FrTbTe2 [R-3m] was studied in r²SCAN+rVV10, where its hole effective mass m_h* in the (001) plane equals 0.39 m₀ and its m_h* (∥ c) equals 3.5 m₀.
Within r²SCAN+U, BaCoLa2O5 [Immm] is found to have an effective mass of holes in the a direction of 2.8 m₀, a m_h* (∥ c) of 7.2 m₀ and an effective mass of holes in the b direction of 14 m₀.
Within r2SCAN, HoN7Si4Sr [P6_3mc] is found to have a hole effective mass m_h* in the (001) plane of 5.9 m₀ and a m_h* (∥ c) of 0.81 m₀.
Within r²SCAN+rVV10, LiSnTe2Tl [C2/m] is found to have a m_h at 15° to [100] of 0.36 m₀, an effective mass of holes in the b direction of 0.40 m₀ and a hole effective mass m_h* at 15° from the (001) normal of 0.69 m₀.
ClFH2Rb4 [P2/m] was studied in r²SCAN+rVV10, where its effective mass of holes in the b direction equals 3.5 m₀ and its m_h at 17° to [100] equals 45 m₀.
FeO6Sr2W [P-1] was studied in r²SCAN+U, where its hole mass m_h at 3 degrees from [1−1−1] equals 15 m₀ and its m_h at 2° to [100] equals 25 m₀.
Within r2SCAN, GaInO4Zn [R3m] is found to have a hole effective mass m_h* in the (001) plane of 1.6 m₀.
C3H3N3O2 [P2_1/c] was studied in r²SCAN+rVV10, where its m_h at 9° to [100] equals 2.4 m₀, its effective mass of holes in the b direction equals 4.4 m₀ and its hole effective mass m_h* at 9° from the (001) normal equals 4.6 m₀.
Within r²SCAN+rVV10, AuSeTl [Pmma] is found to have an effective mass of holes in the b direction of 0.33 m₀, a m_h* (∥ c) of 0.43 m₀ and an effective mass of holes in the a direction of 1.3 m₀.
Within r²SCAN+rVV10, RbGdP2S6 [P-1] is found to have a hole mass m_h at 21 degrees from [111] of 0.88 m₀, a hole effective mass m_h* at 23° from [001] of 1.4 m₀ and a hole mass m_h at 11 degrees from [1−10] of 3.9 m₀.
Within r2SCAN, PSY [Pnma] is found to have an effective mass of holes in the a direction of 0.99 m₀, an effective mass of holes in the b direction of 1.1 m₀ and a m_h* (∥ c) of 1.6 m₀.
Cr5CsS8 [C2/m] was studied in r2SCAN, where its hole mass m_h at 14 degrees from [10−1] equals 0.72 m₀ and its effective mass of holes in the b direction equals 4.3 m₀.
Within r²SCAN+rVV10, C12H12Br2CdN2 [C2/c] is found to have a hole effective mass m_h* at 2° from [001] of 4.0 m₀ and an effective mass of holes in the b direction of 43 m₀.
AlAsSe3 [C2/m] was studied in r²SCAN+rVV10, where its effective mass of holes in the b direction equals 0.22 m₀ and its m_h at 15° to [100] equals 49 m₀.
Cs3I5Li2 [Imm2] was studied in r²SCAN+rVV10, where its m_h* (∥ c) equals 0.87 m₀, its effective mass of holes in the a direction equals 1.7 m₀ and its effective mass of holes in the b direction equals 6.4 m₀.
Within r2SCAN, Ca2F8HgNa [Pmmm] is found to have an effective mass of holes in the b direction of 1.0 m₀.
Within r2SCAN, H2La2STe [P-3m1] is found to have a hole effective mass m_h* in the (001) plane of 1.2 m₀ and a m_h* (∥ c) of 9.2 m₀.
C9H14Br4 [P-1] was studied in r²SCAN+rVV10, where its hole mass m_h at 11 degrees from [111] equals 6.5 m₀, its hole mass m_h at 23 degrees from [1−1−1] equals 10 m₀ and its hole mass m_h at 13 degrees from [01−1] equals 16 m₀.
CeCuRbSe3 [Cmcm] was studied in r²SCAN+rVV10, where its effective mass of holes in the a direction equals 0.85 m₀, its m_h* (∥ c) equals 3.3 m₀ and its effective mass of holes in the b direction equals 6.8 m₀.
Within r²SCAN+rVV10, C12H14O4Zn [Cc] is found to have a hole mass m_h at 7 degrees from [101] of 1.9 m₀ and an effective mass of holes in the b direction of 5.0 m₀.
Cm2(CN2)3 [C2/m] was studied in r2SCAN, where its effective hole mass along the ab-plane normal equals 1.1 m₀, its effective mass of holes in the b direction equals 4.4 m₀ and its effective mass of holes in the a direction equals 13 m₀.
Within r2SCAN, AmO16V4Y3 [C222] is found to have an effective mass of holes in the a direction of 16 m₀.
Fr2Nb2O7Sr [C2/m] was studied in r2SCAN, where its effective mass of holes in the a direction equals 2.1 m₀ and its effective mass of holes in the b direction equals 2.1 m₀.
CdCl3H [P2_1/m] was studied in r²SCAN+rVV10, where its effective mass of holes in the b direction equals 0.73 m₀, its hole effective mass m_h* at 12° from the (001) normal equals 3.9 m₀ and its m_h at 12° to [100] equals 17 m₀.
CaI3Li [P2_1/m] was studied in r²SCAN+rVV10, where its effective hole mass along the ab-plane normal equals 0.62 m₀, its effective mass of holes in the b direction equals 1.8 m₀ and its effective mass of holes in the a direction equals 7.1 m₀.
Within r²SCAN+rVV10, Na2CeScSe4 [P2/m] is found to have an effective mass of holes in the b direction of 15 m₀.
Within r²SCAN+rVV10, KSr2NpCl8 [Pmmm] is found to have an effective mass of holes in the b direction of 3.6 m₀.
Within r2SCAN, AlCuO8S2 [C2/m] is found to have an effective mass of holes in the b direction of 8.8 m₀ and a hole effective mass m_h* at 9° from the (001) normal of 30 m₀.
Within r²SCAN+rVV10, C8H10Cd2N4O10S [P-1] is found to have a hole effective mass at 4° from the b axis of 7.2 m₀.
As2Ba3P [P-62m] was studied in r²SCAN+rVV10, where its hole effective mass m_h* in the (001) plane equals 2.6 m₀ and its m_h* (∥ c) equals 0.84 m₀.
Within r²SCAN+U, Ca2FeO8Ta2 [C2/c] is found to have a m_h* (∥ c) of 17 m₀ and an effective mass of holes in the b direction of 49 m₀.
Within r²SCAN+U, Rb2CoPdCl6 [R-3m] is found to have a hole effective mass m_h* in the (001) plane of 2.5 m₀ and a m_h* (∥ c) of 1.8 m₀.